First-principles data

TiIrPtAl [I-4m2] by DFT (r2SCAN) => average Bader charge of Ti 1.57 e, average Bader charge of Ir -1.86 e, average Bader charge of Pt -1.68 e, average Bader charge of Al 1.98 e
NaSrCuS2 [P2/c] by DFT (r2SCAN) => magnitude of the Sr quadrupole coupling constant 14.8 MHz, frequency of the uppermost Sr NQR line 2.47 MHz, EFG tensor eigenvalue Vzz for Cu -11.2 ×10²¹ V/m², asymmetry parameter η of the Cu EFG tensor 0.05, magnitude of the Cu quadrupole coupling constant 59.5 MHz, frequency of the uppermost Cu NQR line 29.8 MHz
CaY2Al [Immm] by DFT (r2SCAN) => E_f -0.1 eV/atom
La2MgRh3As4 [P-4m2] by DFT (r2SCAN) => mean interband ε″ (800–2500 nm) 23
ScNiRuAl [Pmmm] by DFT (r2SCAN) => CIELAB lightness L* 77, CIE a* 1, CIELAB b* (+ yellow, − blue) 11, C* 11
Ru2MnAl [Fm-3m] by DFT (r2SCAN) => E_f -0.5 eV/atom
BaC2 [C2/c] by DFT (r2SCAN) => me* (DOS) 0.64 m₀, conduction band effective density of states Nc at 300 K 1.3e+19 per cm³, E_CB2 − E_CB1 2.81 eV, effective mass (holes) 3.5 m₀, hole density-of-states effective mass 7.4 m₀, effective density of states at the valence band edge at 300 K 5.1e+20 per cm³
BaPd2InAl [P4/nmm] by DFT (r2SCAN) => maximum ρλ over the transport axes 35.4 ×10⁻¹⁶ Ω m²
KGaCr2O8 [P-3] by DFT (r2SCAN) => volume per atom 14 Å³/atom
Fe3O2(BO3) [Pnma] by hybrid DFT (HSE06) => calculated minimum direct band gap 1.06 eV
zircon-type ScPO4 by DFT (r2SCAN) => band-gap shift per unit pressure 33.7 meV/GPa, calculated derivative of the band gap with respect to ln V -5.57 eV, calculated aV (lowest direct gap) -6.97 eV, bulk modulus B 165 GPa
AcCuGa6 [P4/mmm] by DFT (r2SCAN) => average Bader charge of Ac 1.61 e, average Bader charge of Cu -0.37 e, average Bader charge of Ga -0.21 e
Bi2Cu5B4O14 [P-1] by DFT (r2SCAN) => electron occupation of the 6s subshell per bismuth atom 1.7, occupied Bi 6s band centre relative to the VBM -9.10 eV, electron occupation of the 6p subshell per bismuth atom 1.4, occupied Bi 6p band centre relative to the VBM -4.09 eV, electron occupation of the 3d subshell per copper atom 9.2, occupied Cu 3d band centre relative to the VBM -2.12 eV
FePt6Zn [P4/mmm] by DFT (r2SCAN) => calculated band gap 0.0 eV
Mo2N [I41/amd] by DFT (r2SCAN) => maximum ρλ over the transport axes 8.96 ×10⁻¹⁶ Ω m²
LiNiAsO4 [Pnma] by r²SCAN+U => electron occupation of the 3d subshell per nickel atom 8.2, occupied Ni 3d band centre relative to the VBM -2.10 eV, electron occupation of the 4s subshell per arsenic atom 0.6, occupied As 4s band centre relative to the VBM -8.55 eV, electron occupation of the 4p subshell per arsenic atom 1.2, occupied As 4p band centre relative to the VBM -4.95 eV